| Compound | Space group | Case | Method | Result |
|---|---|---|---|---|
| θ-Al<sub>2</sub>O<sub>3</sub> | C2/m | Si–Hf defect pair (Si<sub>Al</sub>–Hf<sub>Al</sub>), charge -1, spin 1/2, on the Al site with 4 O at a mean 1.77 Å and the Al site with 6 O at a mean 1.93 Å, about Cs symmetry, nucleus: Al with 6 O at 1.82 to 2.03 Å, 4.59 Å from the atom with the most spin | r2SCAN on HSE06 geometries | ²⁷Al nuclear quadrupole coupling constant (NQCC) -5.55 MHz; atomic spin population (Voronoi partitioning) 0.009 electrons |
| AlN | - | vacancy–Ca defect pair (Va<sub>N</sub>–Ca<sub>Al</sub>), charge +1, spin 1/2, about Cs symmetry, nucleus: Al with 3 N at 1.82 to 1.84 Å, 3.75 Å from the atom with the most spin | hybrid DFT (HSE06) | ²⁷Al nuclear quadrupole coupling constant (NQCC) 25.7 MHz; electric field gradient asymmetry parameter 0.05; atomic spin population (Voronoi partitioning) 0.061 electrons; l = 0 projected spin population in the atom's PAW sphere -0.001 electrons; integrated p spin density inside the atomic PAW sphere 0.003 electrons; d contribution to the site's PAW-sphere spin magnetisation 0.003 electrons |